Relaxed structures from a DFT study of interstitial Zn near the interface of amorphous HfO2 on amorphous InGaZn4O7

They can include metastable forms and reference structures, such as a clean host or a free molecule. Learned potentials proposed many of the starting structures, and made any amorphous part.

A periodic cell (Ga11Hf40In11O157Zn45), relaxed in r2SCAN:
264
Lattice="11 0 0 0 11 0 0 0 26.5684" pbc="T T T"
O 4.394 8.618 0.052
O 10.928 7.077 0.521
O 2.946 6.436 0.665
O 9.731 9.642 0.841
In 1.389 2.406 0.905
O 6.739 8.945 0.963
Zn 7.317 7.09 1.124
O 6.187 5.521 1.293
O 1.967 9.967 1.29
O 5.258 0.001 1.471
Zn 5.889 1.844 1.491
O 1.239 4.412 1.469
Zn 2.948 8.34 1.482
In 7.937 10.456 1.722
Zn 4.439 5.928 1.994
Zn 0.24 10.387 1.978
Zn 3.402 0.085 2.105
O 10.817 1.436 2.098
Zn 10.136 7.745 2.167
O 7.766 1.442 2.302
O 2.609 1.819 2.505
O 5.331 3.305 2.565
Zn 5.524 9.123 2.613
O 8.896 4.104 2.703
Zn 6.919 4.356 2.718
Ga 9.268 2.334 2.848
O 8.404 7.241 2.758
O 4.265 7.74 2.846
Zn 1.435 5.17 3.208
O 3.417 5.409 3.604
O 0.101 6.555 3.601
O 10.564 9.371 3.641
O 7.011 9.964 3.655
Zn 0.962 1.864 3.782
In 3.704 3.22 3.787
O 4.042 10.528 3.936
In 9.003 5.736 4.148
Zn 5.776 0.312 4.414
O 1.673 3.559 4.429
O 2.25 8.373 4.511
O 9.943 1.884 4.573
O 7.061 4.901 4.624
Ga 3.617 7.006 4.639
Ga 0.455 8.027 4.677
Zn 7.996 8.839 4.823
Zn 10.181 10.95 4.798
O 5.022 2.078 5.044
O 1.312 0.312 5.107
Ga 2.787 10.045 5.15
Zn 6.386 3.371 5.512
O 8.261 7.212 5.69
O 5.096 7.413 5.66
Zn 1.055 4.741 5.923
O 10.056 5.008 5.861
Zn 6.509 6.131 6.147
O 8.878 10.299 6.073
Zn 9.582 3.11 6.153
O 2.428 6.134 6.232
O 6.026 10.853 6.387
O 0.095 7.983 6.47
Ga 1.205 1.398 6.652
O 7.788 2.422 6.736
Zn 4.702 1.33 6.803
Zn 5.353 8.988 6.759
Ga 7.718 0.507 6.929
O 0.496 3.055 6.931
O 5.349 4.507 6.896
O 3.319 9.498 6.87
In 9.488 6.605 7.337
O 2.867 1.138 7.407
Zn 10.323 9.578 7.405
Zn 3.702 5.294 7.502
Zn 2.014 7.699 7.516
O 0.011 0.407 7.664
O 7.647 5.538 7.959
O 6.369 8.348 8.336
In 6.614 3.652 8.43
O 5.24 2.026 8.539
Ga 2.685 10.482 8.461
O 7.731 0.275 8.74
Zn 0.655 3.913 8.732
O 10.721 5.608 8.738
O 9.449 8.406 8.742
O 1.387 9.164 8.738
O 3.469 6.936 8.844
O 2.619 4.167 8.894
Zn 3.324 2.376 9.223
Ga 0.229 0.961 9.426
Zn 4.656 8.366 9.432
Zn 5.775 0.527 9.613
In 6.747 6.459 9.603
O 4.197 10.257 9.599
O 2.033 0.791 9.823
O 10.676 2.632 9.829
In 7.745 9.348 9.779
O 5.341 4.915 10.05
In 10.974 8.968 10.326
Zn 8.287 1.38 10.414
O 7.377 3.138 10.438
O 10.115 10.903 10.386
In 3.286 5.537 10.45
Ga 10.304 5.939 10.473
O 6.064 8.016 10.849
O 8.448 6.143 10.886
O 4.056 2.117 11.067
O 0.581 7.128 11.071
O 6.936 10.993 11.096
Zn 5.571 3.37 11.359
In 3.336 0.013 11.525
O 8.962 8.878 11.503
Zn 8.43 4.289 11.641
O 10.426 4.579 11.745
Zn 10.777 2.648 11.78
O 1.596 9.811 11.925
O 2.281 4.621 12.098
O 3.726 6.889 12.141
Zn 2.088 7.97 12.171
Zn 9.399 10.648 12.234
O 9.094 1.621 12.302
Zn 2.735 2.7 12.407
Zn 8.299 7.397 12.533
Ga 5.185 7.971 12.535
O 4.709 9.754 12.598
Zn 6.383 10.793 12.93
O 1.016 1.847 13.007
Zn 0.597 5.463 13.067
O 5.152 4.017 13.182
O 6.54 7.054 13.426
O 3.709 0.956 13.486
O 8.194 4.13 13.585
Zn 3.513 5.163 13.598
Zn 1.044 10.893 13.679
O 6.545 1.621 13.795
O 1.379 7.155 13.779
Ga 8.269 2.292 13.852
O 9.532 6.696 13.894
O 10.205 10.011 13.881
Zn 6.486 5.109 13.966
Zn 10.735 8.157 14.298
O 7.14 9.608 14.3
O 2.963 3.24 14.417
Zn 4.078 10.283 14.604
Hf 4.809 2.25 14.675
O 10.95 4.304 14.66
O 4.503 8.249 14.774
O 2.167 9.775 14.901
Hf 1.148 2.725 14.998
O 9.294 1.549 15.191
Hf 9.277 5.276 15.326
O 3.109 5.792 15.432
Hf 2.565 7.747 15.407
Hf 8.727 10.357 15.361
Hf 6.496 7.861 15.519
O 7.254 5.912 15.617
O 0.954 0.91 15.664
O 4.766 0.711 16.041
O 5.122 3.787 16.046
O 0.624 7.981 16.149
O 8.454 8.366 16.108
O 8.203 3.788 16.259
O 7.529 0.475 16.565
O 10.216 10.031 16.631
O 1.861 3.331 16.839
Hf 1.284 10.29 16.862
O 5.362 6.553 17.024
O 5.874 9.099 17.034
Hf 3.409 4.658 17.092
O 9.802 6.034 17.13
Hf 8.738 2.08 17.216
O 2.869 8.768 17.206
Hf 6.595 4.72 17.367
Hf 10.064 8.047 17.43
Hf 5.835 0.066 17.669
O 1.951 0.666 18.127
O 10.265 3.514 18.075
Hf 4.452 7.928 18.175
O 10.15 1.039 18.31
O 7.244 2.855 18.339
O 2.968 6.212 18.337
Hf 0.926 2.289 18.512
O 4.883 4.258 18.506
O 0.297 9.385 18.638
O 7.676 5.837 18.767
O 8.732 8.652 18.911
O 7.478 0.261 19.028
O 4.703 9.874 18.983
O 5.086 1.479 19.231
Hf 9.573 5.102 19.175
O 2.304 3.765 19.273
O 0.292 6.819 19.335
Hf 9.354 10.595 19.547
O 5.599 7.393 19.821
Hf 4.18 3.208 20.077
Hf 1.847 5.649 20.083
Hf 7.642 7.615 20.232
Hf 7.201 1.97 20.308
Hf 1.044 8.737 20.345
O 8.637 3.629 20.39
O 0.643 1.971 20.53
O 2.732 7.556 20.649
Hf 4.35 10.951 20.582
O 10.939 4.643 20.74
O 2.395 10.253 20.66
O 8.98 1.107 20.844
O 8.992 6.385 20.922
O 10.876 10.328 21.039
O 5.891 3.405 21.109
O 3.327 1.642 21.211
O 3.596 5.011 21.184
O 8.357 9.488 21.29
O 6.16 0.493 21.448
Hf 10.023 2.717 21.543
Hf 4.671 7.358 21.65
Hf 1.578 0.691 21.872
O 4.724 9.407 21.908
O 10.959 7.955 22.031
O 6.72 7.917 22.117
O 1.404 5.902 22.314
Hf 10.219 5.869 22.443
O 7.818 2.502 22.669
O 5.695 5.868 22.663
Hf 6.657 9.961 22.651
Hf 9.898 9.84 22.814
Hf 6.531 4.077 22.944
O 10.836 1.169 22.953
O 1.791 3.248 22.991
Hf 3.003 4.695 23.132
O 1.458 9.726 23.13
O 10.289 3.893 23.21
O 8.267 5.475 23.406
O 3.561 7.26 23.379
Hf 1.545 7.688 23.438
O 8.293 10.893 23.51
O 4.643 3.464 23.655
O 8.857 8.23 23.747
O 2.345 0.951 23.838
Hf 7.093 7.06 24.082
O 5.737 0.602 24.294
O 10.949 6.72 24.437
Hf 7.625 1.516 24.549
Hf 0.575 2.487 24.464
O 6.147 8.904 24.474
O 10.606 9.796 24.849
Hf 4.033 1.887 24.893
Zn 9.128 4.14 24.889
O 2.44 5.62 24.865
O 7.216 3.588 24.953
Hf 1.842 10.411 25.145
O 9.496 1.959 25.161
O 5.585 6.111 25.249
O 2.067 8.362 25.293
Hf 3.876 7.112 25.491
Hf 9.837 8.033 25.608
O 2.38 2.873 25.662
O 10.936 4.082 25.716
O 3.683 0.023 25.79
O 8.171 6.997 25.903
O 0.726 0.904 26.021
Zn 9.791 0.228 26.052
Hf 5.621 10.158 26.073
O 7.53 0.231 26.234
Zn 5.938 4.39 26.269
O 5.187 2.569 26.359
Hf 1.092 5.582 26.426

A periodic cell (Ga11Hf40In11O157Zn45, charge +1, net moment 1 μB), relaxed in r2SCAN:
264
Lattice="11 0 0 0 11 0 0 0 26.5684" pbc="T T T"
O 4.394 8.623 0.06
O 10.934 7.083 0.525
O 2.945 6.444 0.671
In 1.385 2.41 0.9
O 9.729 9.651 0.865
O 6.741 8.944 0.965
Zn 7.317 7.091 1.12
O 6.188 5.521 1.303
O 1.969 9.97 1.329
O 5.268 0.006 1.48
Zn 5.894 1.853 1.484
O 1.237 4.414 1.474
Zn 2.943 8.34 1.475
In 7.926 10.467 1.714
Zn 4.438 5.943 1.988
Zn 0.237 10.39 1.978
Zn 3.409 0.095 2.097
O 10.823 1.44 2.117
Zn 10.129 7.75 2.157
O 7.772 1.446 2.316
O 2.611 1.83 2.504
O 5.355 3.295 2.595
Zn 5.524 9.127 2.599
O 8.904 4.108 2.72
Zn 6.929 4.367 2.721
O 8.404 7.247 2.767
Ga 9.273 2.338 2.856
O 4.265 7.75 2.857
Zn 1.44 5.179 3.203
O 3.42 5.417 3.606
O 0.103 6.562 3.605
O 10.558 9.383 3.66
O 7.01 9.97 3.656
Zn 0.97 1.875 3.779
In 3.705 3.227 3.775
O 4.035 10.543 3.94
In 9.006 5.746 4.152
Zn 5.771 0.314 4.409
O 1.683 3.564 4.437
O 2.247 8.381 4.524
O 9.947 1.89 4.585
O 7.068 4.906 4.635
Ga 3.622 7.021 4.631
Ga 0.452 8.034 4.678
Zn 8 8.844 4.812
Zn 10.183 10.96 4.808
O 5.013 2.082 5.049
O 1.313 0.325 5.11
Ga 2.785 10.055 5.15
Zn 6.374 3.377 5.503
O 8.259 7.223 5.693
O 5.087 7.415 5.677
Zn 1.052 4.748 5.925
O 10.053 5.015 5.864
Zn 6.507 6.138 6.148
O 8.874 10.313 6.075
Zn 9.575 3.119 6.155
O 2.418 6.14 6.239
O 6.026 10.859 6.383
O 0.085 7.991 6.469
Ga 1.201 1.408 6.653
O 7.781 2.429 6.732
Zn 4.697 1.328 6.802
Zn 5.35 8.996 6.766
Ga 7.712 0.515 6.933
O 0.492 3.063 6.931
O 5.34 4.511 6.891
O 3.321 9.516 6.869
In 9.481 6.615 7.339
O 2.862 1.151 7.406
Zn 10.318 9.586 7.41
Zn 3.701 5.311 7.503
Zn 2.008 7.704 7.517
O 0.005 0.416 7.659
O 7.633 5.548 7.959
O 6.364 8.359 8.342
In 6.594 3.668 8.431
O 5.24 2.031 8.53
Ga 2.679 10.489 8.459
O 7.727 0.283 8.741
Zn 0.653 3.92 8.735
O 10.711 5.611 8.73
O 9.439 8.409 8.738
O 1.377 9.172 8.725
O 3.469 6.945 8.843
O 2.616 4.176 8.89
Zn 3.319 2.384 9.219
Ga 0.221 0.966 9.423
Zn 4.654 8.374 9.449
Zn 5.761 0.545 9.627
In 6.747 6.471 9.61
O 4.191 10.265 9.594
O 2.026 0.796 9.816
O 10.673 2.637 9.822
In 7.74 9.359 9.783
O 5.341 4.92 10.033
In 10.974 8.973 10.329
Zn 8.278 1.385 10.417
O 7.373 3.146 10.422
O 10.108 10.903 10.374
In 3.285 5.544 10.45
Ga 10.303 5.946 10.468
O 8.448 6.146 10.877
O 6.063 8.02 10.854
O 4.063 2.115 11.051
O 0.585 7.131 11.05
O 6.927 10.998 11.091
Zn 5.571 3.376 11.358
In 3.326 0.013 11.525
O 8.961 8.881 11.495
Zn 8.43 4.294 11.637
O 10.427 4.582 11.731
Zn 10.777 2.653 11.777
O 1.587 9.809 11.907
O 2.286 4.617 12.086
O 3.723 6.899 12.117
Zn 2.084 7.973 12.171
Zn 9.405 10.652 12.232
O 9.09 1.624 12.289
Zn 2.741 2.696 12.403
Zn 8.3 7.404 12.537
Ga 5.178 7.972 12.555
O 4.705 9.758 12.584
Zn 6.377 10.795 12.931
O 1.018 1.845 12.99
Zn 0.589 5.459 13.068
O 5.148 4.022 13.169
O 6.544 7.047 13.418
O 3.707 0.959 13.469
O 8.19 4.127 13.571
Zn 3.504 5.154 13.6
Zn 1.038 10.896 13.685
O 6.541 1.624 13.782
Ga 8.268 2.291 13.848
O 1.381 7.146 13.769
O 9.539 6.689 13.882
O 10.205 10.005 13.871
Zn 6.484 5.104 13.966
Zn 10.737 8.152 14.3
O 7.146 9.603 14.284
O 2.962 3.236 14.407
O 10.945 4.296 14.647
Zn 4.076 10.282 14.597
Hf 4.808 2.249 14.672
O 4.508 8.238 14.739
O 2.17 9.763 14.883
Hf 1.147 2.721 14.993
O 9.297 1.542 15.179
Hf 9.278 5.275 15.324
O 3.108 5.785 15.428
Hf 2.567 7.74 15.4
Hf 8.728 10.351 15.355
Hf 6.498 7.856 15.514
O 0.962 0.898 15.64
O 7.257 5.907 15.61
O 4.764 0.705 16.027
O 5.122 3.786 16.036
O 0.629 7.971 16.14
O 8.455 8.361 16.1
O 8.203 3.781 16.245
O 7.529 0.472 16.555
O 10.223 10.024 16.618
O 1.857 3.326 16.83
Hf 1.29 10.285 16.855
O 5.364 6.554 17.014
O 5.868 9.099 17.019
Hf 3.405 4.655 17.096
O 9.804 6.031 17.125
Hf 8.737 2.076 17.209
O 2.877 8.768 17.191
Hf 6.596 4.715 17.361
Hf 10.068 8.044 17.426
Hf 5.834 0.064 17.663
O 1.949 0.667 18.114
O 10.263 3.511 18.068
Hf 4.454 7.926 18.171
O 10.15 1.034 18.301
O 7.245 2.854 18.331
O 2.97 6.214 18.332
Hf 0.923 2.288 18.511
O 4.885 4.254 18.499
O 0.304 9.382 18.628
O 7.678 5.834 18.761
O 8.736 8.649 18.907
O 7.478 0.259 19.02
O 4.706 9.872 18.977
O 5.089 1.477 19.227
Hf 9.573 5.097 19.172
O 2.308 3.768 19.261
O 0.294 6.819 19.334
Hf 9.354 10.594 19.542
O 5.599 7.388 19.817
Hf 4.18 3.206 20.074
Hf 1.848 5.649 20.081
Hf 7.644 7.608 20.224
Hf 7.2 1.967 20.301
Hf 1.044 8.734 20.34
O 8.637 3.625 20.385
O 0.642 1.97 20.527
O 2.731 7.554 20.649
Hf 4.352 10.948 20.579
O 10.939 4.641 20.739
O 2.397 10.251 20.66
O 8.978 1.104 20.84
O 8.992 6.379 20.919
O 10.875 10.326 21.032
O 5.892 3.403 21.106
O 3.327 1.641 21.205
O 3.596 5.008 21.183
O 8.359 9.484 21.288
O 6.162 0.49 21.447
Hf 10.02 2.714 21.541
Hf 4.672 7.354 21.647
Hf 1.579 0.691 21.867
O 4.729 9.402 21.901
O 10.959 7.953 22.031
O 6.724 7.907 22.113
O 1.405 5.902 22.315
Hf 10.221 5.866 22.438
Hf 6.664 9.951 22.638
O 7.824 2.502 22.668
O 5.689 5.865 22.675
Hf 9.902 9.839 22.809
Hf 6.528 4.075 22.94
O 10.837 1.167 22.952
O 1.792 3.249 22.992
Hf 3.005 4.696 23.131
O 1.446 9.73 23.129
O 10.29 3.891 23.21
O 8.265 5.473 23.407
O 3.561 7.265 23.378
Hf 1.547 7.69 23.435
O 8.291 10.886 23.509
O 4.642 3.463 23.658
O 8.859 8.225 23.746
O 2.349 0.952 23.837
Hf 7.094 7.058 24.08
O 5.732 0.615 24.315
O 10.956 6.717 24.442
Hf 7.629 1.515 24.537
Hf 0.571 2.492 24.46
O 6.145 8.907 24.471
Hf 4.031 1.891 24.901
Zn 9.122 4.139 24.886
O 2.447 5.623 24.87
O 10.602 9.797 24.857
O 7.208 3.584 24.953
Hf 1.837 10.418 25.135
O 9.495 1.96 25.163
O 5.587 6.121 25.261
O 2.07 8.371 25.291
Hf 3.876 7.12 25.488
Hf 9.841 8.028 25.6
O 2.371 2.878 25.663
O 10.93 4.084 25.72
O 3.675 0.028 25.804
O 8.173 6.997 25.907
Zn 9.786 0.226 26.046
O 0.723 0.902 26.032
Hf 5.619 10.161 26.066
O 7.531 0.233 26.238
Zn 5.933 4.399 26.262
O 5.165 2.59 26.38
Hf 1.09 5.582 26.42

A periodic cell (Ga11Hf40In11O157Zn45, charge +2), relaxed in r2SCAN:
264
Lattice="11 0 0 0 11 0 0 0 26.5684" pbc="T T T"
O 4.395 8.622 0.066
O 10.94 7.08 0.531
O 2.945 6.444 0.678
In 1.379 2.408 0.898
O 9.726 9.649 0.898
O 6.742 8.938 0.967
Zn 7.316 7.088 1.118
O 6.188 5.516 1.317
O 1.97 9.967 1.368
O 5.278 0.006 1.49
Zn 5.896 1.857 1.481
O 1.235 4.409 1.48
Zn 2.935 8.335 1.465
In 7.913 10.472 1.712
Zn 4.436 5.954 1.983
Zn 0.233 10.389 1.98
Zn 3.415 0.099 2.091
O 10.826 1.439 2.137
Zn 10.12 7.751 2.147
O 7.775 1.445 2.334
O 2.612 1.834 2.505
O 5.381 3.279 2.634
Zn 5.521 9.127 2.583
O 8.912 4.105 2.738
Zn 6.939 4.373 2.727
O 8.403 7.249 2.78
Ga 9.277 2.334 2.867
O 4.262 7.755 2.866
Zn 1.443 5.184 3.2
O 3.422 5.42 3.612
O 0.104 6.563 3.611
O 10.554 9.389 3.684
O 7.006 9.967 3.659
Zn 0.977 1.878 3.78
In 3.704 3.229 3.765
O 4.027 10.551 3.945
In 9.011 5.748 4.158
Zn 5.763 0.309 4.406
O 1.692 3.564 4.446
O 2.245 8.38 4.546
O 9.95 1.89 4.598
Ga 3.628 7.031 4.625
O 7.077 4.902 4.651
Ga 0.449 8.034 4.683
Zn 8.003 8.837 4.798
Zn 10.183 10.963 4.82
O 1.315 0.332 5.116
O 4.998 2.078 5.059
Ga 2.783 10.06 5.152
Zn 6.358 3.374 5.493
O 8.257 7.225 5.698
O 5.079 7.41 5.694
Zn 1.049 4.745 5.932
O 10.05 5.013 5.87
O 8.867 10.318 6.078
Zn 9.566 3.121 6.159
Zn 6.505 6.137 6.151
O 2.405 6.136 6.253
O 6.024 10.858 6.381
O 0.073 7.99 6.471
Ga 1.195 1.409 6.66
O 7.773 2.428 6.729
Zn 4.69 1.315 6.804
Zn 5.347 8.997 6.776
Ga 7.705 0.513 6.94
O 0.486 3.063 6.933
O 5.332 4.508 6.888
O 3.325 9.531 6.869
In 9.474 6.617 7.343
O 2.856 1.159 7.412
Zn 10.309 9.585 7.416
Zn 3.702 5.317 7.507
Zn 1.999 7.697 7.523
O 0 0.414 7.658
O 7.62 5.549 7.962
O 6.358 8.36 8.348
In 6.577 3.674 8.434
O 5.24 2.029 8.522
Ga 2.673 10.488 8.461
O 7.724 0.283 8.743
Zn 0.651 3.917 8.742
O 10.701 5.604 8.724
O 9.428 8.404 8.735
O 1.37 9.17 8.715
O 3.472 6.945 8.844
O 2.614 4.176 8.888
Zn 3.313 2.382 9.219
Ga 0.216 0.96 9.426
Zn 4.651 8.373 9.47
Zn 5.746 0.559 9.648
In 6.747 6.474 9.62
O 4.186 10.263 9.591
O 2.02 0.791 9.815
O 10.671 2.632 9.819
In 7.734 9.361 9.79
O 5.341 4.916 10.019
In 10.974 8.97 10.332
Zn 8.272 1.38 10.421
O 7.37 3.144 10.408
O 10.1 10.893 10.366
In 3.284 5.542 10.452
Ga 10.301 5.942 10.466
O 8.447 6.139 10.872
O 6.065 8.017 10.861
O 4.074 2.103 11.036
O 0.591 7.124 11.03
O 6.919 10.994 11.089
Zn 5.572 3.373 11.36
In 3.316 0.004 11.529
O 8.96 8.874 11.49
Zn 8.43 4.288 11.635
O 10.43 4.576 11.721
Zn 10.778 2.648 11.779
O 1.578 9.797 11.891
O 2.293 4.604 12.076
O 3.722 6.903 12.093
Zn 2.081 7.966 12.171
Zn 9.409 10.646 12.234
O 9.088 1.618 12.281
Zn 2.749 2.682 12.402
Zn 8.302 7.402 12.543
Ga 5.172 7.966 12.579
O 4.704 9.755 12.572
Zn 6.373 10.789 12.935
O 1.022 1.833 12.978
Zn 0.58 5.448 13.072
O 5.145 4.018 13.159
O 6.55 7.031 13.412
O 3.707 0.954 13.456
O 8.186 4.115 13.559
Zn 3.496 5.135 13.605
Zn 1.033 10.889 13.691
O 6.54 1.62 13.772
Ga 8.268 2.281 13.85
O 1.384 7.128 13.76
O 9.548 6.673 13.871
O 10.207 9.989 13.863
Zn 6.483 5.091 13.968
Zn 10.74 8.137 14.304
O 7.154 9.59 14.271
O 2.962 3.224 14.401
O 10.941 4.278 14.636
Zn 4.074 10.275 14.594
Hf 4.81 2.239 14.674
O 4.515 8.22 14.708
O 2.174 9.744 14.866
Hf 1.148 2.709 14.993
O 9.302 1.525 15.171
Hf 9.28 5.264 15.325
O 3.109 5.771 15.426
Hf 2.571 7.726 15.395
Hf 8.732 10.337 15.354
Hf 6.504 7.842 15.514
O 0.971 0.88 15.626
O 7.262 5.894 15.606
O 4.763 0.69 16.017
O 5.123 3.776 16.029
O 0.635 7.95 16.135
O 8.459 8.347 16.096
O 8.205 3.765 16.233
O 7.531 0.459 16.55
O 10.233 10.007 16.609
O 1.855 3.313 16.825
Hf 1.298 10.273 16.852
O 5.368 6.549 17.007
O 5.866 9.091 17.008
Hf 3.402 4.644 17.1
O 9.807 6.018 17.122
Hf 8.739 2.064 17.206
O 2.887 8.76 17.176
Hf 6.598 4.703 17.359
Hf 10.077 8.031 17.426
Hf 5.836 0.054 17.66
O 1.95 0.659 18.108
O 10.263 3.498 18.065
Hf 4.458 7.916 18.168
O 10.152 1.02 18.296
O 7.248 2.845 18.325
O 2.972 6.209 18.33
Hf 0.923 2.278 18.511
O 4.887 4.244 18.494
O 0.317 9.369 18.621
O 7.681 5.824 18.756
O 8.743 8.639 18.904
O 7.478 0.249 19.016
O 4.709 9.863 18.974
O 5.092 1.468 19.226
Hf 9.575 5.085 19.17
O 2.311 3.763 19.251
O 0.293 6.808 19.33
Hf 9.353 10.585 19.54
O 5.6 7.375 19.814
Hf 4.181 3.197 20.072
Hf 1.849 5.642 20.079
Hf 7.647 7.592 20.216
Hf 7.2 1.958 20.297
Hf 1.046 8.727 20.338
O 8.638 3.614 20.381
O 0.642 1.961 20.527
Hf 4.355 10.939 20.578
O 10.941 4.632 20.74
O 2.73 7.544 20.651
O 2.399 10.242 20.667
O 8.977 1.094 20.839
O 8.993 6.366 20.918
O 10.875 10.317 21.028
O 5.893 3.394 21.106
O 3.329 1.634 21.203
O 3.595 4.998 21.185
O 8.361 9.473 21.287
O 6.165 0.482 21.451
Hf 10.018 2.704 21.541
Hf 4.673 7.34 21.645
Hf 1.581 0.688 21.867
O 4.738 9.388 21.894
O 10.961 7.943 22.032
O 6.73 7.886 22.109
O 1.405 5.894 22.319
Hf 10.223 5.856 22.434
Hf 6.676 9.93 22.622
O 7.828 2.497 22.669
O 5.682 5.856 22.691
Hf 9.909 9.832 22.809
Hf 6.523 4.064 22.941
O 10.835 1.155 22.955
O 1.787 3.237 22.991
Hf 3 4.684 23.131
O 1.428 9.727 23.134
O 10.289 3.882 23.213
O 8.264 5.462 23.412
O 3.563 7.271 23.38
Hf 1.549 7.684 23.434
O 8.291 10.871 23.509
O 4.637 3.454 23.664
O 8.864 8.212 23.745
O 2.353 0.946 23.842
Hf 7.096 7.049 24.08
O 5.727 0.629 24.346
O 10.963 6.705 24.45
Hf 7.634 1.508 24.526
Hf 0.563 2.488 24.46
O 6.147 8.906 24.468
Hf 4.027 1.891 24.915
Zn 9.114 4.134 24.884
O 2.454 5.62 24.873
O 10.596 9.792 24.871
O 7.197 3.571 24.956
Hf 1.83 10.416 25.132
O 9.494 1.956 25.166
O 5.591 6.126 25.276
O 2.069 8.371 25.294
Hf 3.877 7.121 25.485
Hf 9.846 8.013 25.593
O 2.357 2.881 25.664
O 10.922 4.08 25.728
O 3.668 0.026 25.822
O 8.177 6.989 25.913
Zn 9.776 0.219 26.046
O 0.718 0.894 26.046
Hf 5.618 10.158 26.058
O 7.538 0.229 26.244
Zn 5.927 4.401 26.258
O 5.134 2.611 26.41
Hf 1.089 5.575 26.415
